When a near-interfacial O_i defect in the SiO₂-on-4H-SiC(11-20) structure (0.6 Å inside a-SiO₂ from interface 1, Si coordination number 2 (q = +2) and 2 (q = -2)) is calculated with TASK (remark: one site in one model; its rebonding leaves an atom further out short of a bond; the defect moves or rebonds away from this site; not converged with the cell's size; its depth differs with its charge; the same calculation in HSE06 missed its lab check), the transition level above valence band of 4H-SiC (0/-2) is 1.91 eV.
When an O vacancy with added N near the interface of Al2O3 on 4H-SiC(0001) (0.8 Å into the amorphous Al2O3 from interface 1, the Si face, (0001), of 4H-SiC against Al2O3) is calculated with HISS (remark: one site in one model; includes a wider rearrangement of the stack; the same calculation in HSE06 missed its lab check), the transition level above valence band of 4H-SiC (0/-1) is 1.25 eV.